Calculated properties

According to r2SCAN, an O atom (bonded to 2 In and 1 Zn; 3.91 Å from the defect) at interstitial H (charge -1; as a hydroxyl; nearest metals Zn at 2.4 Å, Ga at 2.7 Å, In at 2.8 Å, In at 2.9 Å and Zn at 3.3 Å) in amorphous-phase InGaZnO4 (remark: such values missed their lab check; a learned potential made the glass; metals trap two of the electrons, and in HSE06 such forms are almost never as stable as charge +1; includes a lasting rearrangement of the glass) has a C_Q(¹⁷O) of 5.17 MHz and a quadrupole asymmetry parameter η of 0.49. At the B2GP-PLYP-D3(BJ)//ωB97X-D3(BJ) level, the reaction BrF2(g) + e⁻ → BrF⁺(g) + F(g) + 2e⁻ (remark: not checked against measurements) shows a 0 K thermochemical threshold energy of 12.86 eV.